First-principles data

## N,N'-diisopropylformamidine adsorbed on α-cristobalite SiO2(101) with 4.9 single silanols per nm², coverage 0.61 per nm², intact
rev-vdW-DF2//r2SCAN+rVV10 results
remark: the same calculation in r2SCAN+rVV10 missed its lab check
energy of adsorption, negative when adsorption is favorable: -1.13 eV

## a-InGaZnO4 cooled at a rate of 270 × 10¹² K/s, Zn atom (neighbours O at 1.92, 1.98 and 2.00 Å; H at 1.70 Å; nearest metal Zn at 2.82 Å; 1.7 Å from the defect) at interstitial H (charge -1; as H on metal; nearest metals Zn at 1.7 Å, In at 1.8 Å, Ga at 2.5 Å, Zn at 3.3 Å and Zn at 3.3 Å)
r2SCAN ΔSCF results
remark: not checked against measurements; a learned potential made the glass; usually not the lowest form at this charge; without the cell's charged background, about 0.2 eV higher per unit of positive charge
ΔE_B(Zn 2p) with respect to the pristine-film Zn average: 0.24 eV

## single gas-phase pair of neutral He and Mg atoms, ΔE = E_pair − ΣE_atom, lowest electronic state identified
scalar-relativistic Hartree-Fock results
remark: not checked against measurements
energy relative to the separated atoms at R = 0.6 Å: 64.85 eV
energy relative to the separated atoms at R = 0.7 Å: 41.40 eV
energy relative to the separated atoms at R = 0.8 Å: 26.41 eV
energy relative to the separated atoms at R = 0.9 Å: 17.01 eV
energy relative to the separated atoms at R = 1 Å: 11.15 eV
energy relative to the separated atoms at R = 1.1 Å: 7.488 eV

## bare Ta(110) surface, ordered monolayer of the carboxylic acid C13H26O2 (R-COOH → RCOO* + ½ H2, R = dodecyl), packing density 5.21 molecules/nm², 2 per supercell
BEEF-vdW on rev-vdW-DF2 geometries results
remark: not checked against measurements; a carboxylate has bent over, and binds through its carbon too
reaction energy per molecule relative to the uncoated surface and gas-phase molecules (negative = favorable): -2.85 eV

## interstitial H in amorphous In-Ga-Zn oxide (In:Ga:Zn = 1:1:4)
HSE06 hybrid DFT results
remark: a learned potential made the glass; not checked against measurements; the RPA puts such levels lower in energy; some of its traps are shallow in r2SCAN, and may ionise in a larger cell
σ of ε(+1/-1) over sites: 0.22 eV
standard deviation of the (+1/-1) charge transition level over sites, after any downhill hop in each charge state: 0.23 eV

## bare Ru(0001), band of the rock of CH3 bonded to N (mixed with the antisymmetric deformation of CH3 bonded to N; the highest in wavenumber of 4 such; 4 modes per cell) at the reacting site after the step Hf(NMe2)4 → Hf(NMe2)3* + NMe2*, 1.0 nm² cell
GGA-PBEsol results
remark: such values missed their lab check in r2SCAN+rVV10; the product may have lower forms
intensity-weighted band centre (harmonic): 1218 1/cm

## decomposition of surface-bound CH3NCH to surface-bound CH3N and CH on aluminum-terminated Al3Ta(110)
RPBE//rev-vdW-DF2 results
remark: not checked against measurements
ΔE_r (each adsorbed species calculated separately): -0.22 eV

## cyclic C(CH3)N(CH3)SiHN(CH3) adsorbed on the Co(0001) surface
rev-vdW-DF2 results
total net Bader charge summed over the adsorbate atoms: -0.07 e
adsorbate-induced work function change, one adsorbate per 0.85 nm²: -1.40 eV
wavenumber of the stiffest harmonic adsorbate mode: 3033 1/cm